First-principles data

## intermetallic Zr3RhPt2Zn3 (P-62m, #189)
r²SCAN results
CIELAB lightness L*: 77
CIELAB a* (+ red, − green): 0.00
color parameter b*: -1
CIELAB chroma: 1

## Ba2RhSbN (P4/mmm, #123)
r²SCAN+rVV10 results
CIELAB lightness L*: 72
CIELAB a* (+ red, − green): -2
color parameter b*: 8
CIELAB chroma: 9

## Sc6Ge2Se3S (C2/m, #12)
r²SCAN results
CIELAB lightness L*: 69
CIELAB a* (+ red, − green): 0.00
color parameter b*: 7
CIELAB chroma: 7

## intermetallic Pt4CuSn (C2/m, #12)
r²SCAN results
CIELAB lightness L*: 81
CIELAB a* (+ red, − green): 0.00
color parameter b*: 8
CIELAB chroma: 8

## BaRh2In2 (P4/nmm)
r²SCAN results
CIELAB lightness L*: 81
CIELAB a* (+ red, − green): -2
color parameter b*: 6
CIELAB chroma: 6

## titanium niobium silicide Ti3Nb3Si4 (Amm2, #38)
r²SCAN results
CIELAB lightness L*: 75
CIELAB a* (+ red, − green): 3
color parameter b*: 2
CIELAB chroma: 4

## Ca2AgAtO6 (R3, #146)
r²SCAN results
CIELAB lightness L*: 44
CIELAB a* (+ red, − green): -7
color parameter b*: 5
CIELAB chroma: 9

## intermetallic Ba2Pt4AuIn3 (P-4m2, #115)
r²SCAN results
CIELAB lightness L*: 76
CIELAB a* (+ red, − green): 5
color parameter b*: 2
CIELAB chroma: 6

## rubidium lead cerium sulfide Rb3Pb2CeS6 (C2/m, #12)
r²SCAN+rVV10 results
CIELAB lightness L*: 51
CIELAB a* (+ red, − green): 8
color parameter b*: 1
CIELAB chroma: 8

## Mg4Ir3Cu (I4/mmm)
r²SCAN results
CIELAB lightness L*: 83
CIELAB a* (+ red, − green): 0.00
color parameter b*: 6
CIELAB chroma: 6

## LaNi2Sn (Pmma)
r²SCAN results
CIELAB lightness L*: 77
CIELAB a* (+ red, − green): -3
color parameter b*: 3
CIELAB chroma: 4

## intermetallic SrCa2Pd3Pt6 (R-3m, #166)
r²SCAN results
CIELAB lightness L*: 84
CIELAB a* (+ red, − green): -2
color parameter b*: 7
CIELAB chroma: 7

## Heusler Co2VAl
r²SCAN results
CIELAB lightness L*: 85
CIELAB a* (+ red, − green): -5
color parameter b*: -1
CIELAB chroma: 5

## intermetallic NiZn7 (Fm-3m, #225)
r²SCAN results
CIELAB lightness L*: 85
CIELAB a* (+ red, − green): 5
color parameter b*: 2
CIELAB chroma: 6

## Ba2Pt3AuSb4 (P-4m2)
r²SCAN+rVV10 results
CIELAB lightness L*: 73
CIELAB a* (+ red, − green): 2
color parameter b*: 2
CIELAB chroma: 3

## intermetallic ScZr2Zn6 (P6/mmm, #191)
r²SCAN results
CIELAB lightness L*: 74
CIELAB a* (+ red, − green): 1
color parameter b*: 5
CIELAB chroma: 5

## intermetallic Ca5YIn6 (Immm, #71)
r²SCAN results
CIELAB lightness L*: 82
CIELAB a* (+ red, − green): 2
color parameter b*: -2
CIELAB chroma: 3

## zirconium telluride Zr2Te3 (R-3, #148)
r²SCAN+rVV10 results
CIELAB lightness L*: 66
CIELAB a* (+ red, − green): 3
color parameter b*: 2
CIELAB chroma: 4

## SrMg3Ir (Pm-3m)
r²SCAN results
CIELAB lightness L*: 69
CIELAB a* (+ red, − green): 2
color parameter b*: -9
CIELAB chroma: 9

## WC-type vanadium nitride
r²SCAN results
CIELAB lightness L*: 77
CIELAB a* (+ red, − green): 0.00
color parameter b*: -4
CIELAB chroma: 4

## intermetallic La2Mg4NiCu (Amm2, #38)
r²SCAN results
CIELAB lightness L*: 84
CIELAB a* (+ red, − green): -1
color parameter b*: 4
CIELAB chroma: 4

## intermetallic Au2InSn2 (P21/m, #11)
r²SCAN results
CIELAB lightness L*: 91
CIELAB a* (+ red, − green): -1
color parameter b*: 1
CIELAB chroma: 2

## calcium lanthanum copper silicide CaLa2Cu4Si4 (Immm, #71)
r²SCAN results
CIELAB lightness L*: 72
CIELAB a* (+ red, − green): 4
color parameter b*: 3
CIELAB chroma: 5

## intermetallic NdAuIn (P-62m, #189)
r²SCAN results
CIELAB lightness L*: 78
CIELAB a* (+ red, − green): 5
color parameter b*: 1
CIELAB chroma: 5